Computed values

| Compound | Symmetry | System | Method | Remark | Result |
|---|---|---|---|---|---|
| tetragonal TiPbO$_{3}$ | - | Al$_{Pb}$ center, with the pure elements as reservoirs | HSE | not checked against measurements | midgap formation energy -2.98 eV; stable charge state q at midgap E$_{F}$ 1 e; defect formation energy at the valence band maximum (q = +1) -4.55 eV; defect formation energy at the valence band maximum (q = 0) -1.76 eV |
| reaction Ru(EtCp)(dmpd)* → Ru(dmpd)* + (EtCp)* on Ru(0001) precovered with 1.3 (EtCp) per nm² | - | 1.59 nm² cell, dmpd: 2,4-dimethylpentadienyl | rev-vdW-DF2 | this method missed its lab check on clean surfaces' barriers; DFT didn't follow the whole path; the saddle is mainly another motion than the bond's breaking; the clean surface's value is doubtful | transition-state destabilisation relative to the clean surface, both energies referenced to the gas (positive = less stable) 0.54 eV |
| MgPt$_{5}$P (magnesium platinum phosphide) | P4/mmm | r2SCAN structure | r2SCAN + Boltzmann transport with a constant mean free path | this method missed its lab check | ordinary low-field Hall coefficient R$_{H}$ for B ∥ a at 295 K (negative for electrons) 5.61 ×10⁻¹⁰ m³/C; low-field ordinary Hall coefficient R$_{H}$ at 295 K for B ∥ c 1.59 ×10⁻¹⁰ m³/C; orientation-averaged normal Hall coefficient at 295 K (low field, negative for n-type conduction) 4.27 ×10⁻¹⁰ m³/C |
| amorphous SiO2 with 4.1 OH per nm² | - | C atom (bonded to 3 H and Al; C-Al 1.96 Å; one of 2 alike) of intact adsorbed AlMe3, coverage 0.69 per nm² | r2SCAN on r2SCAN+rVV10 geometries | one small patch, and a learned potential made the glass; the surface is metastable, as it has a lower form; at best metastable, as a reacted form is lower | net Bader charge of the carbon atom in the ground state -0.74 e; net Bader charge of the core-ionized carbon atom, core-hole charge included -1.36 e; number of electrons gained by the adsorbate on core-hole formation from Bader analysis, which overestimates the charge transfer 0.05; range (max − min) of C 1s shifts over like atoms in the initial-state approximation 0.13 eV |
| β-Si$_{3}$N$_{4}$ | - | O$_{i}$-O$_{i}$, charge 0, C1 symmetry | RPBE at r2SCAN's lattice | further local modes may be missing | 2nd shortest O–Si bond length at the defect 1.616 Å; shortest O–Si bond length at the defect 1.594 Å; length of the defect's N-N bond 1.256 Å |
| gaseous Ir(CO)(PMe3) | - | name: carbonyl(trimethylphosphine)iridium | ωB97X-D3(BJ) | - | zero-point energy correction 3.359 eV |
| pair of neutral B and Sn atoms in vacuum | - | lowest electronic state found, the interaction energy over the bare nuclei's repulsion | scalar-relativistic r2SCAN | not checked against measurements | Coulomb screening function at an internuclear distance of 0.125 Å 0.394; Coulomb screening function at an internuclear distance of 0.15 Å 0.345; Coulomb screening function at an internuclear distance of 0.2 Å 0.271; Coulomb screening function at an internuclear distance of 0.25 Å 0.213; Coulomb screening function at an internuclear distance of 0.3 Å 0.168; Coulomb screening function at an internuclear distance of 0.35 Å 0.135 |
| polar orthorhombic (Pca21) ZrO2 with Y on 6.25% of the cation sites and Nb on 6.25% of the cation sites | - | (001) film at 0% biaxial strain, one quasi-random Zr28Y2Nb2O64 cell, uniform polarization reversal with oxygen crossing the cation planes, through Pbcm | GGA-PBEsol | not checked against measurements | ferroelectric switching barrier 130.6 meV per formula unit; energy of the switched state referenced to the as-built state, dopants staying on the same sites 0.3 meV per formula unit; ferroelectric polarization P$_{s}$ along c, half of the total reversal 2P_s 66.6 μC cm⁻² |
| otherwise H-passivated Si(001)-2×1 surface | - | reaction SiH3CH3(g) → SiH2CH3* + H* (dissociative adsorption) at the two atoms of one dimer (bare Ge and bare Ge), 2.36 nm² cell | transition-state theory on HSE06-D3(BJ)//r2SCAN+rVV10 | r2SCAN+rVV10 missed its lab check on barriers | base-10 logarithm of the per-site rate (s⁻¹, per free site) of barrier crossing from the gas at 1 Torr and 400 °C 1.6; base-10 logarithm of the per-site rate (s⁻¹, per free site) of barrier crossing from the gas at 1 Torr and 600 °C 1.7; base-10 logarithm of the per-site rate (s⁻¹, per free site) of barrier crossing from the gas at 1 Torr and 800 °C 1.8; base-10 logarithm of the per-site rate (s⁻¹, per free site) of barrier crossing from the gas at 1 Torr and 1000 °C 1.9; log10 of the rate constant in s⁻¹ from the adsorbed state at 400 °C 8.1; log10 of the rate constant in s⁻¹ from the adsorbed state at 600 °C 9.0 |
| the gas-phase dissociative electron attachment e⁻ + n-C3F7OCH3 → CF3CF2CF2OCH2 + H⁻ | - | parent molecule: heptafluoropropyl methyl ether | ωB97M-V//ωB97X-D3(BJ) | not checked against measurements | thermochemical threshold at 0 K 3.52 eV |
| gas-phase DEA channel WF$_{3}$(NH$_{2}$) + e⁻ → WF$_{3}$⁻ + NH$_{2}$ | - | - | ωB97M-V//ωB97X-D3(BJ) | not checked against measurements | thermochemical threshold at 0 K 2.55 eV |
| AlAs (aluminum arsenide) | - | O$_{As}$ center, charge +1, O relaxed off the site, no free-carrier scattering, 1e20 defects/cm³ | PBEsol (partly with r2SCAN force constants) + T-matrix and Boltzmann transport | the same calculation in r2SCAN missed its lab check on dopants that give free carriers; the defect's scattering is probably a little low | k$_{L}$ (T = 200 K) 35.6 W/m·K; k$_{L}$ (T = 400 K) 21.4 W/m·K; k$_{L}$ (T = 600 K) 15.7 W/m·K |